Simulation summary

At the r²SCAN+SOC level, the (100) facet of Ta2ZrHfSi2 [I4mm, no. 107] (thickness t = 3.8 Å) shows a D(E) averaged from about 0.2 eV below to about 0.2 eV above EF of 1.236 states/eV per atom.

According to r²SCAN, the (100) facet of AgAuZr6 [I4/mmm, no. 139] (thickness t = 11.2 Å) has a D(E) averaged from about 0.2 eV below to about 0.2 eV above EF of 1.187 states/eV per atom.

At the r²SCAN level, the (110) facet of Cr8V [I4/mmm, no. 139] (thickness t = 12.0 Å) shows a D(E) averaged from about 0.2 eV below to about 0.2 eV above EF of 0.708 states/eV per atom.

At the GGA-PBEsol level, the (11-20) facet of BiInNi3 [P-6m2, no. 187] (thickness t = 4.3 Å) shows a D(E) averaged from about 0.2 eV below to about 0.2 eV above EF of 0.902 states/eV per atom.

According to r²SCAN+rVV10, the (111) facet of AlY3 [Pm-3m, no. 221] (thickness t = 10.9 Å) has a D(E) averaged from about 0.2 eV below to about 0.2 eV above EF of 1.283 states/eV per atom.

At the r²SCAN level, the (001) facet of NiCo6Ti5 [Immm, no. 71] (thickness t = 5.9 Å) shows a D(E) averaged from about 0.2 eV below to about 0.2 eV above EF of 1.022 states/eV per atom.

According to HSE06, a (110) film of NiV (around 9 Å thick, {100} surface in the parent cubic setting, substitutional Co on the outermost Ni sites) has a D(E) averaged from about 0.2 eV below to about 0.2 eV above EF of 0.833 states/eV per atom.

At the GGA-PBEsol level, a (10-11) film of Sn2Mn3 (thickness of about 9 Å, with substitution of the outermost Sn by Ga) (remark: doubtful) shows a D(E) averaged from about 0.2 eV below to about 0.2 eV above EF of 0.834 states/eV per atom, a spin polarization near EF of -0.12 % and a largest atomic spin magnetic moment of 2.641 Bohr magnetons.

According to HSE06, the (11-20) surface of Y2TeS [R3m] (5.9 Å film) has a D(E) averaged from about 0.2 eV below to about 0.2 eV above EF of 0.471 states/eV per atom.

At the HSE06 level, the (100) facet of FeVTa6 [I4/mmm, no. 139] (thickness t = 11.2 Å) shows a D(E) averaged from about 0.2 eV below to about 0.2 eV above EF of 0.711 states/eV per atom.

According to optPBE-vdW, the (001) facet of In2Te [C2/m, no. 12] (thickness t = 12.4 Å) has a D(E) averaged from about 0.2 eV below to about 0.2 eV above EF of 0.248 states/eV per atom.

At the GGA-PBEsol level, the (001) facet of AlCo8 [I4/mmm, no. 139] (thickness t = 7.0 Å) shows a D(E) averaged from about 0.2 eV below to about 0.2 eV above EF of 1.124 states/eV per atom, a spin polarization near EF of -67.37 % and a largest atomic spin magnetic moment of 1.747 Bohr magnetons.

At the r²SCAN+SOC level, Mo3TaTi2 [P4mm, no. 99] shows a D(E) averaged from about 0.2 eV below to about 0.2 eV above EF of 1.086 states/eV per atom.

According to GGA-PBEsol, the (101) surface of Ba2Cu3BiO6 [P4/mmm] (11.0 Å film) has a D(E) averaged from about 0.2 eV below to about 0.2 eV above EF of 0.434 states/eV per atom.

At the GGA-PBEsol level, Ga2Ba3 [C2/c, no. 15] shows a D(E) averaged from about 0.2 eV below to about 0.2 eV above EF of 0.673 states/eV per atom, a G_Hill of 8.83 GPa, a polycrystalline Young's modulus (Hill) of 23.48 GPa, a Hill-averaged Poisson ratio of 0.330, a polycrystalline P-wave velocity of 2.570 km/s and a polycrystalline transverse sound velocity of 1.294 km/s.

According to r²SCAN, the (100) facet of Ga3NiLa [I-4m2, no. 119] (thickness t = 8.4 Å) has a D(E) averaged from about 0.2 eV below to about 0.2 eV above EF of 0.463 states/eV per atom.